DFT results

[PET-MAD-S 1.6 (machine-learned potential)] ZnIn3PTeSe3 (P1): polycrystalline transverse sound velocity = 1.982 km/s, Debye temperature ΘD from the average sound velocity = 214.7 K
[PET-OMAD-S (machine-learned potential)] Zn2Si (Fm-3m): formation enthalpy = 0.10 eV/atom
[r2SCAN-L] CdInAsS (R3m), -0.75% [0001] uniaxial strain: strain energy = 0.676 meV atom⁻¹, uniaxial stress (+ tensile, − compressive) = -0.601 GPa
[PET-MAD-S 1.6 (machine-learned potential)] HfTaMo4 (Cmmm): arithmetic mean of the Voigt and Reuss shear moduli = 95.35 GPa, E_VRH = 242.3 GPa, ν (Hill average) = 0.270, longitudinal wave velocity of the polycrystalline aggregate = 4.984 km/s, polycrystalline transverse sound velocity = 2.796 km/s, Debye temperature ΘD from the average sound velocity = 361.3 K
[MACE-MPA-0 (machine-learned potential)] ScTiRuFe (F-43m): arithmetic mean of the Voigt and Reuss shear moduli = 71.80 GPa, E_VRH = 187.2 GPa, c11 = 317.0 GPa, c12 = 80.06 GPa, c44 = 50.73 GPa, ν (Hill average) = 0.304
[DFT-PBEsol] InN (F-43m), +1% uniaxial strain along [110]: strain energy = 0.601 meV atom⁻¹, uniaxial stress (+ tensile, − compressive) = 1.403 GPa
[r2SCAN+rVV10] ScSnSbTe4 (R3m), -1% uniaxial strain along [0001]: lowest zone-center optical phonon frequency (negative if imaginary) = 34.25 1/cm
[DFT-r2SCAN] ZrWSn2S8 (C2/m): V/N = 23.5 Å³/atom
[SCAN] MgHfCuZn (F-43m): V/N = 16.0 Å³/atom
[MACE-MPA-0 (machine-learned potential)] Ga4AlP4Sb (Imm2), -2% biaxial strain in the (001) plane: V/N = 22.0 Å³/atom
[rVV10] Se2Br (C2/m): formation enthalpy = -0.18 eV/atom
[MGGAC] CsRb3H4Se4 (P1), -1% uniaxial strain along [100]: calculated VBM–CBM gap = 3.94 eV